We ran HSE06-D3(BJ)//r2SCAN+rVV10 on the etch step (*GeH)(*Si)2SiF + HF(g) + H2O(g) → (*GeH)(*Si)SiF2 + *SiH + H2O(g) (HF breaking the Si-Si back bond, with H2O as the proton's relay) on Si0.5Ge0.5(100)-(2×1), with one H on each dimer atom (at the Si that starts bonded to F at 1.62, Si at 2.35, Si at 2.36 and Ge at 2.46 Å, whose 2.36 Å bond breaks, 1.22 nm² cell) (remark: not checked against measurements; one random arrangement of the alloy) and found that its pre-reaction coadsorption energy of the two molecules (negative values indicate binding) is -0.84 eV, its energy of reaction for infinitely separated reactants and products is -0.75 eV, its energy change on forming the adsorbed products from the separated reactants is -1.06 eV and its energy required to desorb the volatile reaction product is 0.31 eV.